Simulation summary

a freestanding (010)-oriented Hf0.5Zr0.5O2 thin film 6 cation layers thick, cut from the ferroelectric orthorhombic Pca2_1 phase ([001] polar axis, Hf and Zr on alternating atomic planes, H2O adsorbed on both surfaces at 3 per 27 Å² each) was studied in r²SCAN+rVV10 (remark: not checked against measurements; some molecules are loosely bound and turn easily; sensitive to the arrangement of H; the k-mesh can miss a band edge), where its IP (average of both sides) equals 6.36 eV, its EA (average of both surfaces) equals 1.75 eV and its calculated energy gap (counting any surface states) equals 4.61 eV.
a free-standing (010) film of 2 cation layers cut from polar orthorhombic (Pca21) ZrO2 (polar axis c, bare) was studied in HSE06 on r²SCAN+rVV10 geometries (remark: not checked against measurements; the film left that phase as it relaxed, and what it became depends on the search; the k-mesh can miss a band edge), where its IP (average of both sides) equals 8.18 eV, its EA (average of both surfaces) equals 2.65 eV and its calculated energy gap (counting any surface states) equals 5.53 eV.
a free-standing (111) film of 5 cation layers cut from non-polar orthorhombic (Pbcn) HfO2 (indexed on a 4.9 × 5.7 × 5.2 Å cell, at +3% biaxial strain, bare) was studied in r²SCAN+rVV10 (remark: the same calculation in HSE06 missed its lab check; the k-mesh can miss a band edge), where its IP (bulk VBM, average of both sides) equals 7.60 eV.